[PBEsol ΔSCF on r2SCAN geometries] HfZrO4 (Pc), C on O's site next to Y on Hf's site, polar orthorhombic phase, Hf and Zr in alternate (001) planes, charge -1, on the O site with 2 Hf at 2.12 to 2.24 Å and 2 Zr at 2.15 to 2.26 Å, atom: Y with 7 O at 2.22 to 2.98 Å and 1 C at 2.45 Å, part of the defect (remark: such values missed their lab check, which had only other elements): Y 3d binding energy minus that of yttrium substituting for hafnium in charge state -1 = 0.09 eV
[r2SCAN ΔSCF] sapphire (aluminum oxide), Si_Al–Y_Al, charge +1, atom: Y with 9 O at 2.05 to 2.99 Å, part of the defect (remark: such values missed their lab check, which had only other elements): Y 3d binding energy minus that of yttrium substituting for aluminum in charge state 0 = 0.51 eV, initial-state contribution to the Y 3d core-level shift relative to substitutional Y on the Al site in charge state 0 = 0.55 eV, final-state screening term in ΔE_B(Y 3d) relative to Y_Al(q = 0) = -0.04 eV